Calculations on Bi3TiSbO9 (space group P21) with HSE yield an electronic permittivity of 5.27, a refractive index of 2.29, a birefringence of 0.061, a reflectance below the gap of 0.154 and an electronic polarisability of 26.2 Å³ per formula unit.
Calculations on Ca5Te3O14 (space group Cmce) with r²SCAN yield an electronic permittivity of 3.57, an ionic permittivity of 15.8, a refractive index of 1.89, a birefringence of 0.032, a reflectance below the gap of 0.095 and an electronic polarisability of 31.3 Å³ per formula unit.
Calculations on TiPN3 (space group C2/c) with r²SCAN (remark: has imaginary modes) yield an electronic permittivity of 9.57, a refractive index of 3.09, a birefringence of 0.359, a reflectance below the gap of 0.262, an electronic polarisability of 8.69 Å³ per formula unit and a highest polar longitudinal frequency of 1075 cm-1.
With r2SCAN and r2SCAN+rVV10, we obtain for Zn2Cd2Te3Se (space group C2) an electronic permittivity of 7.46, an ionic permittivity of 3.00, a refractive index of 2.73, a birefringence of 0.028, a reflectance below the gap of 0.215 and an electronic polarisability of 38.6 Å³ per formula unit.
With r2SCAN and r2SCAN+rVV10, we obtain for Al2SiTe (space group I-42d) an electronic permittivity of 9.69, an ionic permittivity of 2.22, a refractive index of 3.11, a birefringence of 0.023, a reflectance below the gap of 0.264 and an electronic polarisability of 18.6 Å³ per formula unit.
With r2SCAN+U and HSE06, we obtain for SrNi3(CO3)4 (space group R32) an electronic permittivity of 3.08, a refractive index of 1.76, a birefringence of 0.202, a reflectance below the gap of 0.075, an electronic polarisability of 20.1 Å³ per formula unit and a highest polar longitudinal frequency of 1619 cm-1.
With r2SCAN and HSE06, we obtain for W2ZnCuSr4O12 (space group P4/m) an electronic permittivity of 4.28, an ionic permittivity of 23.4, a refractive index of 2.07, a birefringence of 0.042, a reflectance below the gap of 0.121 and an electronic polarisability of 31.0 Å³ per formula unit.
Calculations on C20H18F4N2NiO6 (space group P-1) with r2SCAN+rVV10 and HSE06 yield an electronic permittivity of 2.53, an ionic permittivity of 0.77, a refractive index of 1.59, a birefringence of 0.220, a reflectance below the gap of 0.052 and an electronic polarisability of 40.4 Å³ per formula unit.
With HSE, we obtain for Ba3PtAl10O20 (space group C2/m) an electronic permittivity of 3.10, a refractive index of 1.76, a birefringence of 0.046, a reflectance below the gap of 0.076 and an electronic polarisability of 41.7 Å³ per formula unit.
Calculations on Zn4Se3S (space group R3m) with HSE yield an electronic permittivity of 5.82, a refractive index of 2.41, a birefringence of 0.006, a reflectance below the gap of 0.171 and an electronic polarisability of 25.8 Å³ per formula unit.
Calculations on Sr6ScAlB6O18 (space group R-3) with r²SCAN yield an electronic permittivity of 3.07, an ionic permittivity of 7.03, a refractive index of 1.75, a birefringence of 0.018, a reflectance below the gap of 0.075 and an electronic polarisability of 36.7 Å³ per formula unit.
Calculations on Li2CsCl3 (space group Pbcn) with HSE yield an electronic permittivity of 2.49, a refractive index of 1.58, a birefringence of 0.006, a reflectance below the gap of 0.050 and an electronic polarisability of 12.0 Å³ per formula unit.
Calculations on Ag2MgSiS4 (space group I-4) with HSE yield an electronic permittivity of 4.96, a refractive index of 2.23, a birefringence of 0.066, a reflectance below the gap of 0.144 and an electronic polarisability of 23.5 Å³ per formula unit.
With HSE, we obtain for SnMn2S4 (space group Cmmm) an electronic permittivity of 6.49, a refractive index of 2.55, a birefringence of 0.188, a reflectance below the gap of 0.190 and an electronic polarisability of 21.7 Å³ per formula unit.
Calculations on Na3FeCO7P (space group P21/m) with r2SCAN+U and HSE06 yield an electronic permittivity of 2.48, an ionic permittivity of 4.57, a refractive index of 1.57, a birefringence of 0.053, a reflectance below the gap of 0.050 and an electronic polarisability of 11.9 Å³ per formula unit.
Calculations on La3O3S (space group R-3) with r²SCAN yield an electronic permittivity of 7.59, an ionic permittivity of 11.3, a refractive index of 2.76, a birefringence of 0.190, a reflectance below the gap of 0.218 and an electronic polarisability of 24.2 Å³ per formula unit.